DFT results

trigonal In$_2$Cd$_2$Mg$_4$Te [P$\bar{3}$m1] by r2SCAN → width of the spectral range with hyperbolic behavior 0.00 eV, CIE 1976 a,b chroma 1, L* value 92, CIELAB a* -1, CIELAB yellow-blue coordinate b* 0.00, minimum ħω_p over polarizations 3.81 eV
NiGe2 [Cmce] by r2SCAN → width of the spectral range with hyperbolic behavior 0.00 eV, CIE 1976 a,b chroma 2, L* value 80, CIELAB a* -2, CIELAB yellow-blue coordinate b* 0.00, minimum ħω_p over polarizations 3.82 eV